1. Ni₂Mo (P6₃/mmc, No. 194): RPBE (remark: doubtful: it includes the strain energy of another functional's geometry) formation energy per atom 0.0 eV atom⁻¹
2. TaNb₂P₃ (P-3m1, No. 164): GGA-PBE (remark: doubtful: it includes the strain energy of another functional's geometry) formation energy per atom -0.6 eV atom⁻¹
3. Ca₃CTe (Pm-3m, No. 221): PET-MAD-S 1.6 (machine-learned potential) formation energy per atom -0.7 eV atom⁻¹
4. Fe6CuNi (P4/mmm): MACE-MPA-0 (machine-learned potential) formation energy per atom 0.1 eV atom⁻¹
5. Ge₈SSe₇ (Pm, No. 6): rev-vdW-DF2 formation energy per atom -0.3 eV atom⁻¹
6. BaSrOS (R3m): GGA-PBE formation energy per atom -2.3 eV atom⁻¹
7. Ta₂NbCN₂ (P3m1, No. 156): WC (remark: doubtful: it includes the strain energy of another functional's geometry) formation energy per atom -1.0 eV atom⁻¹
8. CuAlF₄ (Cmmm, No. 65): GGA-PBEsol formation energy per atom -2.5 eV atom⁻¹